CdI2-type HfS2
functional: r2SCAN+D4
average volume per atom: 23 Å^3/atom

orthorhombic AlGaIn4Au2 [Amm2, no. 38]
functional: r²SCAN
net spin moment: 0.0 μB per atom

sample of Si with an initial As concentration of 4×10²⁰ cm⁻³ in the top 32 nm and a background In concentration of 4×10¹⁸ cm⁻³, held at 1188 °C for 0.06 seconds
functional: PBEsol
dopant drive-in: 3.60 nm
resistance per square: 199 Ω/sq
junction slope: 0.644 nm/decade
active surface doping concentration: 18.7 10¹⁹ cm⁻³

rhombohedral TaMgN2 [R-3m, no. 166]
functional: r²SCAN
average volume per atom: 10 Å^3/atom

Co2HfGe [Fm-3m], pair: Ge Hf
functional: PET-OMATPES, in a cluster expansion on structures that the potential relaxed and DFT didn't
antisite fraction at 1000 K from an MLIP-based cluster expansion: 0.0 %
ordering energy from an MLIP-based cluster expansion: 222 meV/atom

α-BeSO4
functional: HSE
calculated Eg (direct): 9.35 eV

tetragonal TaRhO4 [I41md, no. 109]
functional: r2SCAN+rVV10
net spin moment: 0.0 μB per atom

rhombohedral TmKS2 [R-3m, no. 166]
functional: r²SCAN
remark: 4f moments left out
net spin moment: 0.0 μB per atom

orthorhombic PdSr2As2 [Immm, no. 71], (1 2 1) surface plane
functional: r²SCAN
γ_surf: 0.6 J/m^2

tetragonal HgTh2 [I4/mcm, no. 140]
functional: GGA-PBE
ΔEf: -0.2 eV per atom

rhombohedral YKTe2 [R-3m, no. 166]
functional: HSE
calculated Eg (direct): 3.02 eV

GaAs, doped with 10^17.6 cm⁻³ Be, grown at 600 °C with anion share 0.5
functional: HSE (33% exact exchange) defect energies with PBEsol corrections in mass action
base-10 logarithm of the hole concentration per cm³: 17.55

monoclinic NbCuLa2O6 [P21/c, no. 14]
functional: an optimally tuned hybrid with spin-orbit coupling
calculated band gap: 3.3 eV

ZnTe containing 10^16.8 Li atoms/cm³, grown at 600 °C and anion richness 0.98 (0 = anion-poor, 1 = anion-rich)
functional: r2SCAN
base-10 logarithm of the hole concentration per cm³: 18.35
supersaturation Δμ: -0.854 eV

rock-salt PbTe [Fm-3m, no. 225], (1 1 1) surface plane
functional: r2SCAN+rVV10
γ_surf: 0.5 J/m^2

TlBaOBr [C2/m]
functional: rev-vdW-DF2
average volume per atom: 31 Å^3/atom